According to hybrid DFT (HSE06), B on Si's site next to N on O's site in HfSiO4 (I41/amd) (charge -1, spin 1/2, about Cs symmetry, nucleus: Si with 4 O at 1.62 to 1.63 Å, 4.12 Å from the atom with the most spin) (remark: the isotropic part lacks core polarization) has a ²⁹Si isotropic hyperfine coupling constant of 1.01 MHz and a silicon-29 dipolar hyperfine coupling constant (A∥ − A$_{iso}$)/2 of -0.20 MHz.
According to PBEsol with a finer k-mesh on r2SCAN+rVV10 geometries, a shorted Hf$_{0.5}$Zr$_{0.5}$O$_{2}$-based FeCAP (Pca21 phase, (001) orientation) with CoSi$_{2}$(001) electrodes terminated by cobalt (8 cation planes thick, ordered alloy, fluorite-type CoSi2 strained to fit the film, abrupt single-domain model, polarization counted from cubic fluorite) (remark: the same calculation in r2SCAN+rVV10 missed its lab check; the electrode is strained by up to 5.1%; includes any change in the interface's bonding) has an electron barrier with polarization pointing away from the electrode minus that with it pointing toward the electrode of -1.45 eV.
At the G0W0@ωB97X-D3(BJ)//ωB97X-D3(BJ) level, gaseous CoCp(C2Me2)(CO) (name: (2-butyne)(carbonyl)(cyclopentadienyl)cobalt) (remark: not checked against measurements) shows a vertical ionization energy from occupied level 25 (counted from the HOMO, degenerate levels as one) of 34.0 eV.
According to LAK on r2SCAN geometries, an O atom (bonded to 4 In; 2.88 Å from the defect) at interstitial H (charge -1; as a hydroxyl; nearest metals In at 2.6 Å, In at 2.6 Å, In at 2.7 Å, In at 2.7 Å and In at 3.1 Å) in amorphous In-Ga-O with In:Ga = 3:1 (remark: such values missed their lab check; a learned potential made the glass; metals trap two of the electrons, and in HSE06 such forms are almost never as stable as charge +1; includes a lasting rearrangement of the glass) has a ¹⁷O quadrupolar coupling constant C_Q of 3.71 MHz.
According to RPBE//r2SCAN+rVV10, the reaction O-H* + TaCl5 → O-TaCl4* + HCl (first ligand exchange) on hydroxylated (0001) surface of hexagonal La$_{2}$O$_{3}$ with 10.0 OH groups per nm² (1.20 nm² cell) (remark: not checked against measurements) has an energy of reaction between isolated reactants and isolated products of -1.23 eV, an E$_{rxn}$ with the gaseous product still adsorbed, relative to the separated reactants of -1.30 eV and an energy of desorption of the gaseous product of 0.08 eV.
At the DFT (r2SCAN) level, an extra Ge atom in amorphous W2C (relaxed from the largest voids, mean over sites) (remark: this method missed its lab check; a learned potential made the glass; single hops understate the barrier to diffusion) shows an energy barrier of the most facile single hop of 2.36 eV.
At the PBEsol on rescaled r2SCAN geometries level, a free-standing 0.62 nm thick (010) film of TiSi2 (Fddd) (with a the shortest axis and c the longest, 9 atomic layers, both faces Si-terminated and cut 0.72 Å above the next Ti layer, with 4.9 H atoms/nm² adsorbed in an ordered layer on the top face, 300 K, current along [100]) (remark: not checked against measurements) shows a ballistic-limit G/W (chemical potential shift Δμ = -0.2 eV) of 2.87 G₀/nm, a ballistic-limit G/W (chemical potential shift Δμ = -0.1 eV) of 2.53 G₀/nm, a ballistic-limit G/W (chemical potential shift Δμ = +0.1 eV) of 3.14 G₀/nm and a ballistic-limit G/W (chemical potential shift Δμ = +0.2 eV) of 4.89 G₀/nm.
At the r2SCAN+rVV10 level, the initially bare rutile SnO$_{2}$(110) surface at HBr coverage of 2.3 nm⁻² (1.29 nm² cell) (remark: sensitive to the slab's thickness) shows an average Bader charge, before surface modification, on surface Sn atoms that receive 1 added Br of 2.53 e, a mean net atomic charge (Bader) after modification, surface Sn with 1 added Br neighbours of 2.46 e, an average initial length of the Sn–O back bonds left unbroken by the modification, for surface Sn atoms that bond to 1 added Br of 2.035 angstrom and a mean Sn–O back-bond length after modification, intact back bonds of surface Sn bonded to 1 added Br of 2.092 angstrom.
According to DFT (r2SCAN), O grain-boundary diffusion in fcc Ir along the Σ5 (310)[001] symmetric tilt boundary (remark: this method missed its lab check) has a sum of migration energy along [001] and any defect formation energy of 1.42 eV, a sum of migration energy along [1$\bar{3}$0] and any defect formation energy of 1.03 eV, an activation energy difference relative to bulk diffusion, along the easiest direction of -1.84 eV and an activation energy of the triple product sδD_gb minus that of bulk diffusion (easiest direction) of -3.34 eV.
At the DFT (r2SCAN) level, vacancy-assisted Cd migration in niobium(III) nitride (P$\bar{6}$m2, #187) (on Nb's site, paired with a vacancy of Nb) (remark: this method missed its lab check) shows a Q at fixed vacancy concentration of 2.49 eV.
At the ωB97M-V//PBE0-D3(BJ) level, the gas-phase reaction [Lu(OMe)3]2 → 2 Lu(OMe)3 (remark: not checked against measurements) shows a reaction Gibbs free energy at 500 K and 1 bar of 183 kJ/mol and a reaction Gibbs free energy at 700 K and 1 bar of 142 kJ/mol.
According to LAK on r2SCAN geometries, a Zn atom (neighbours O at 1.94, 2.03 and 2.04 Å; H at 1.69 Å; nearest metal Zn at 2.67 Å; 1.69 Å from the defect) at an O vacancy holding one H (charge +1; as H on metal; the missing O was bonded to 1 In and 3 Zn; nearest metals Zn at 1.8 Å, Zn at 1.8 Å, Zn at 2.0 Å, In at 2.4 Å and Ga at 3.6 Å) in a-InGaZnO (In:Ga:Zn = 1:1:4) (remark: such values missed their lab check; a learned potential made the glass) has a C_Q(⁶⁷Zn) of -16.2 MHz and an electric-field-gradient (EFG) asymmetry η of 0.38.
According to r2SCAN on HSE06 geometries, the Si–vacancy pair (V$_{C}$–Si$_{C}$) in cubic diamond (carbon) (charge +1, spin 1/2, about C2h symmetry, nucleus: C with 3 C at 1.51 to 1.53 Å and 1 Si at 2.00 Å, 2.7 Å from the atom with the most spin, mean of 4 alike) (remark: in a test radical the isotropic part was over 25% off the all-electron value) has a carbon-13 contact hyperfine coupling of 22.5 MHz and a b(¹³C) (where A∥ = a + 2b) of 7.46 MHz.
At the HSE06 on r2SCAN geometries level, an O atom (bonded to 1 In, 1 Ga and 1 Zn; 3.43 Å from the defect) at an O vacancy (charge +2; the missing O was bonded to 1 In, 1 Ga and 1 Zn; nearest metals Zn at 1.8 Å, In at 2.3 Å, Ga at 2.5 Å, Ga at 3.5 Å and In at 4.0 Å) in low-density amorphous InGaZnO$_{4}$ (5.24 g/cm³) (remark: such values missed their lab check; a learned potential made the glass; includes a lasting rearrangement of the glass) shows a ¹⁷O quadrupolar coupling constant C_Q of 5.84 MHz.
According to hybrid DFT (HSE06), a P-on-N substitution in w-aluminium nitride (net spin 0 μB at charge +4 and 1 μB at charge +3) (remark: it has rearranged away from the named sites; the same atoms are lower as another defect; an unsure charge correction) has an offset ΔQ of the potential energy curve minima for charge states +4 and +3 of 5.11 amu^½ Å and a maximum ionic displacement between the +4 and +3 charge states of 0.73 angstrom.
At the rev-vdW-DF2 level, the reaction Zr(N(CH3)2)3Cp(g) + Si2H6(g) → ZrSi2(s) + 3 CH3NCH2(g) + 5/2 C2H4(g) + 2 H2(g) (remark: this method missed its lab check, putting depositions too far uphill) shows a ΔE$_{rxn}$ (electronic) of 3.51 eV, a Δ$_{r}$G at 200 °C, p$_{i}$ = 1 bar for every gas of -0.48 eV, a Δ$_{r}$G at 300 °C, p$_{i}$ = 1 bar for every gas of -1.25 eV and a Δ$_{r}$G at 400 °C, p$_{i}$ = 1 bar for every gas of -2.01 eV.
According to hybrid DFT (HSE06), a vacancy–W defect pair (V$_{O}$–W$_{Hf}$) in monoclinic hafnium(IV) oxide (charge -1, spin 3/2, on the O site with 3 Hf at a mean 2.08 Å, about C1 symmetry, nucleus: W with 5 O at 2.02 to 2.68 Å, part of the defect and with the most spin) (remark: transition-metal guests' couplings missed their lab check; much of the isotropic part may be the PAW potential's error; the PAW potential made test molecules' isotropic parts too large; the orbital term is left out, and may be large; the isotropic part lacks core polarization; in a test radical the isotropic part was over 25% off the all-electron value) has a smallest-magnitude principal value of A(¹⁸³W) of -88.1 MHz, a ¹⁸³W hyperfine tensor principal value of intermediate magnitude of -93.2 MHz and a ¹⁸³W principal hyperfine coupling constant of largest magnitude of -95.5 MHz.
According to r2SCAN+rVV10, the reaction Si-O + CH3OH → Si-OCH3 + H-O of one molecule with one Si-O bond in porous OSG (SiCOH) network of composition Si$_{27}$C$_{18}$O$_{45}$H$_{54}$ with three Si atoms for every two methyl groups (at one 1.61 Å bond picked as typical, with the attacked Si bonded to 4 O, and the leaving O to 2 Si at an angle of 143° to the bond, with the molecule beside it, before it reacts) (remark: the glass is a bond-switching model) has a Bader charge on the attacked Si atom of 3.27 e, a q$_{Bader}$(leaving O) of -1.64 e, a Bader charge of the oxygen from the molecule of -1.19 e and a transferred-H Bader charge of 0.62 e.
At the DFT (r2SCAN) level, an O atom (bonded to 1 In and 2 Zn; 1.99 Å from the defect) at interstitial H (charge -1; as a hydroxyl; nearest metals Zn at 2.4 Å, Zn at 2.6 Å, In at 2.7 Å, In at 2.8 Å and In at 2.8 Å) in amorphous In-Zn-O with In:Zn = 2:1 (remark: such values missed their lab check; a learned potential made the glass; it may ionize in a larger cell; metals trap two of the electrons, and in HSE06 such forms are almost never as stable as charge +1) shows a ¹⁷O quadrupolar coupling constant C_Q of -5.09 MHz and an electric-field-gradient (EFG) asymmetry η of 0.61.
At the HSE06 on r2SCAN geometries level, an In atom (bonded to 6 O at 2.05 to 2.25 Å) in In$_{2}$O$_{3}$ (amorphous) (defect-free, quenched sample 7) (remark: such values missed their lab check, which had only other elements; a learned potential made the glass) shows an indium-115 quadrupolar coupling C_Q of 153 MHz.
According to harmonic transition-state theory on optB88-vdW//rev-vdW-DF2, the reaction Zr(N(CH3)2)3(Cp)* + H* → Zr(N(CH3)2)2(Cp)* + HN(CH3)2* on Al-terminated D023-ZrAl3(110) (remark: the same calculation in rev-vdW-DF2 missed its lab check on barriers; the saddle is only one stage's, and another may be higher; DFT didn't follow the whole path) has a log10(k$_{f}$/s⁻¹) at 200 °C, per site at unit coverages of 0.3, a log10(k$_{f}$/s⁻¹) at 300 °C, per site at unit coverages of 2.5, a log10(k$_{f}$/s⁻¹) at 400 °C, per site at unit coverages of 4.1 and a 300 °C reverse rate constant per site at unit coverages, log10(k/s⁻¹) of -7.1.
At the G0W0@ωB97X-D3(BJ)//ωB97X-D3(BJ) level, gaseous Hf(NMe2)2 (name: bis(dimethylamido)hafnium) (remark: not checked against measurements) shows a vertical ionization energy from occupied level 1 (counted from the HOMO, degenerate levels as one) of 5.9 eV, a vertical ionization energy from occupied level 2 (counted from the HOMO, degenerate levels as one) of 8.4 eV, a vertical ionization energy from occupied level 3 (counted from the HOMO, degenerate levels as one) of 8.8 eV, a vertical ionization energy from occupied level 4 (counted from the HOMO, degenerate levels as one) of 11.2 eV, a vertical ionization energy from occupied level 5 (counted from the HOMO, degenerate levels as one) of 11.5 eV and a vertical ionization energy from occupied level 6 (counted from the HOMO, degenerate levels as one) of 13.2 eV.
According to DFT (r2SCAN), a Ga atom (bonded to 4 O; 3.53 Å from the defect) at interstitial H (charge -1; as a hydroxyl; nearest metals Ga at 2.3 Å, Zn at 2.4 Å, Ga at 2.6 Å, Ga at 2.7 Å and Zn at 2.8 Å) in amorphous Ga-Zn-O with Ga:Zn = 1:2 (remark: such values missed their lab check; a learned potential made the glass; it may ionize in a larger cell; metals trap two of the electrons, and in HSE06 such forms are almost never as stable as charge +1; the sign means little, as η is near 1) has a ⁷¹Ga C_Q of -16.7 MHz and an electric-field-gradient (EFG) asymmetry η of 0.96.
According to DFT (r2SCAN), diffusion of the pair of substitutional As and a vacancy on Si sites along the Σ11 (113)[1-10] symmetric tilt grain boundary in fluorite CoSi2 (remark: not checked against measurements; a lower path may exist) has a migration energy barrier in the [1$\bar{1}$0] direction of 2.12 eV, a migration energy barrier in the [33$\bar{2}$] direction of 2.61 eV, a lowest activation energy for migration along the boundary minus that in the bulk of 0.11 eV and a migration barrier in the easiest direction minus the bulk's, plus the segregation energy of -1.63 eV.